Q: What does a collision-limit estimate on ωB97M(2)//PBE0-D3(BJ) give for the gas-phase reaction Ir(hfac)(C2H4)2 → Ir(hfac)(C2H4) + C2H4 (hfac: hexafluoroacetylacetonato) (remark: not checked against measurements)?
A: The common logarithm of an upper bound on the high-pressure-limit rate constant in s⁻¹ at 200 °C is -7.8, the common logarithm of an upper bound on the high-pressure-limit rate constant in s⁻¹ at 300 °C is -3.0 and the common logarithm of an upper bound on the high-pressure-limit rate constant in s⁻¹ at 400 °C is 0.3.

Q: What does PBEsol ΔSCF on r²SCAN+rVV10 geometries give for an O atom (in Cl3H3HfO4Ta; bonded to H and Ta) of the adsorbed product of the step Ta-O-H* + HfCl4 → Ta-O-HfCl3* + HCl (earlier: TaCl5 binds at O-H and loses Cl as HCl, then H2O replaces the grafted group's Cl with OH, releasing HCl (four times)) on (101) surface of α-cristobalite SiO2 with a single-silanol density of 4.9 nm⁻² (θ = 0.61 nm⁻²) (remark: its lab check passed, but had no case like this; the product may have lower forms)?
A: The O 1s BE (vs. E_vac of the adsorbate-free surface, one-point calibration to experiment) is 538.48 eV and the O 1s CLS relative to the substrate component is 0.54 eV.

Q: What does B2GP-PLYP-D3(BJ)//ωB97X-D3(BJ) give for the gas-phase dissociative electron attachment e⁻ + MoCl2(CO) → MoCl(CO)⁻ + Cl (remark: not checked against measurements; a ground state's spin is unsure)?
A: The thermochemical threshold at 0 K is 2.24 eV.

Task: estimate the rev-vdW-DF2 result for the (10-15) surface of ruthenium covered with adsorbed ethylbenzene (1.69 nm² cell, PhEt: ethylbenzene).
Answer: work function Φ at 0.6 nm⁻² 4.27 eV, q_Bader per adsorbate (average, 0.6 nm⁻²) -0.32 e, work function Φ at 1.2 nm⁻² 3.91 eV, q_Bader per adsorbate (average, 1.2 nm⁻²) -0.27 e, work function Φ at 1.8 nm⁻² 3.60 eV and q_Bader per adsorbate (average, 1.8 nm⁻²) -0.40 e

Q: What does HSE give for Sb on Y's site in YAl3N4 (space group Cm) (an ordered alloy) (remark: a charge may not be stable)?
A: The 0–0 transition energy for hole capture starting from charge state +1 is 2.63 eV, the relaxation energy for hole capture in charge state +1 is 1.15 eV, the avg. phonon energy (h⁺ capture at q = +1) is 61 meV, the Huang–Rhys factor S (lower bound, hole capture, q = +1) is 19.1, the classical barrier for nonradiative hole capture in charge state +1 is 0.47 eV and the E_em (radiative h⁺ capture, initial charge +1) is 1.47 eV.

Q: What does transition-state theory on rev-vdW-DF2//r²SCAN+rVV10 give for the reaction [C6H6N]* + CoCp2 → C5H5* + [C6H6N]Co(C5H5) (CoCp2 = bis(cyclopentadienyl)cobalt) at a full inhibitor layer of aniline (bound by aniline → C6H6N* + ½ H2; 5.4 per nm²) on clean copper (111) surface (1.48 nm² surface unit cell, gas-phase pressure of 10 Pa) (remark: not checked against measurements; a surface atom is drawn up, over an unknown barrier; an inhibitor lifts off the surface, over an unknown barrier; from a constrained structure, not a true saddle; with estimated vibrations)?
A: The Arrhenius activation energy of the reaction from the adsorbed state at 250 °C is 3.12 eV, the log10 of the rate constant from the adsorbed state in s⁻¹ at 250 °C is -18.9 and the log10 of the reactive uptake coefficient at 250 °C is -30.5.

Task: estimate the r²SCAN+rVV10 result for the reaction Zn-O + H2O → Zn-OH + H-O of one molecule with one Zn-O bond in Zn2SiO4 in non-crystalline form (one typical site with d(Zn–O) = 1.9 Å, CN(attacked Zn) = 4 O, CN(leaving O) = 1 Si + 2 Zn, angles at O = 113° and 119° to this bond) (remark: barely checked against measurements; a learned potential made the glass; other bonds change too; probably about 0.2 eV too low, to judge by coupled cluster on molecules; the search is unsure in glasses with a metal; the attacked bond doesn't fully break; includes a lasting rearrangement of the glass; a higher saddle may lie on the way).
Answer: ΔE‡ (relative to the separated gas molecule and glass) 1.11 eV

Q: What does B2GP-PLYP-D3(BJ)//ωB97X-D3(BJ) give for the gas-phase dissociative electron attachment e⁻ + SiCl(NHMe) → SiCl⁻ + NHMe (remark: not checked against measurements)?
A: The thermochemical threshold at 0 K is 3.11 eV.